Computed values

At the DFT-r2SCAN level, Ba3(BO3)As in P63/mmc (at 300 K) shows a median phonon mean free path for heat conduction of 20 nm, a median group velocity v_g of the heat carriers of 2.1 km s⁻¹ and a thermal-conductivity-weighted median phonon lifetime of 9.8 ps.
According to r²SCAN+U+rVV10, the potassium vanadium bromide K3VBr6 in R-3c (temperature: 300 K) has a median phonon mean free path for heat conduction of 12 nm, a median group velocity v_g of the heat carriers of 1.4 km s⁻¹ and a thermal-conductivity-weighted median phonon lifetime of 7.5 ps.
At the DFT-r2SCAN level, YAgTe2O8 in I-4 (temperature: 300 K) shows a median phonon mean free path for heat conduction of 13 nm, a median group velocity v_g of the heat carriers of 2.3 km s⁻¹ and a thermal-conductivity-weighted median phonon lifetime of 5.3 ps.
According to r²SCAN+U, monoclinic BiMnO3 in C2/c (temperature: 300 K) has a median phonon mean free path for heat conduction of 17 nm, a median group velocity v_g of the heat carriers of 2.1 km s⁻¹ and a thermal-conductivity-weighted median phonon lifetime of 7.5 ps.
According to DFT-r2SCAN, Nd2Sn2O7 in Fd-3m (at 300 K) has a median phonon mean free path for heat conduction of 93 nm, a median group velocity v_g of the heat carriers of 3.4 km s⁻¹ and a thermal-conductivity-weighted median phonon lifetime of 26 ps.
At the DFT-r2SCAN level, SrSi7N10 in Pc (temperature: 600 K) shows a median phonon mean free path for heat conduction of 2.1 nm, a median group velocity v_g of the heat carriers of 2.2 km s⁻¹ and a thermal-conductivity-weighted median phonon lifetime of 1.0 ps.
At the r²SCAN+rVV10 level, the iridium bromide IrBr3 in C2/m (temperature: 600 K) shows a median phonon mean free path for heat conduction of 24 nm, a median group velocity v_g of the heat carriers of 1.8 km s⁻¹ and a thermal-conductivity-weighted median phonon lifetime of 12 ps.
According to DFT-r2SCAN, sodalite-type Li4Al3Si3O12Cl (temperature: 300 K) has a median phonon mean free path for heat conduction of 75 nm, a median group velocity v_g of the heat carriers of 3.7 km s⁻¹ and a thermal-conductivity-weighted median phonon lifetime of 20 ps.